{"compound": "L12 ScIn3", "system": "(111) facet, 10.3 Å thick layer", "method": "PBEsol", "surface energy per unit area [J/m2]": 0.73}